- barium copper oxide (Ba2CuO3) (Immm): r²SCAN+U with independent particles and r²SCAN+U's gap, where absorption reaches 1 per μm (remark: by direct transitions alone, 0.08 eV above the indirect gap) E(α = 1 μm⁻¹) 1.54 eV
- YTa2O5N (Pc), gap: HSE06, wavelength: 589, thickness: 500: r²SCAN with independent particles and HSE06's gap, where absorption reaches 1 per μm E(α = 1 μm⁻¹) 4.47 eV
- Li3Cu3SeS2 (Cmcm): r²SCAN+rVV10 with independent particles and HSE06's gap, where absorption reaches 1 per μm E(α = 1 μm⁻¹) 2.01 eV
- lutetium cadmium sulfide (Lu2CdS4) (Fd-3m): r²SCAN+rVV10 with independent particles and HSE06's gap, where absorption reaches 1 per μm (remark: 0.32 eV above the gap) E(α = 1 μm⁻¹) 2.44 eV
- sodium copper oxide (Na4CuO3) (Immm): r²SCAN+U with independent particles and r²SCAN+U's gap, where absorption reaches 1 per μm (remark: by direct transitions alone, 0.69 eV above the indirect gap) E(α = 1 μm⁻¹) 1.50 eV
- copper hydride (F-43m): r²SCAN with independent particles and HSE06's gap, where absorption reaches 1 per μm (remark: by direct transitions alone, 1.86 eV above the indirect gap) E(α = 1 μm⁻¹) 3.31 eV
- La3Ge6N11 (P4bm), gap: HSE06, wavelength: 589, thickness: 500: r²SCAN with independent particles and HSE06's gap, where absorption reaches 1 per μm (remark: by direct transitions alone, 0.26 eV above the indirect gap) E(α = 1 μm⁻¹) 4.52 eV
- lithium iron rhodium oxide (Li2FeRhO4) (Imma), gap: HSE06, wavelength: 193, thickness: 500: r²SCAN+U with independent particles and HSE06's gap, where absorption reaches 1 per μm E(α = 1 μm⁻¹) 2.36 eV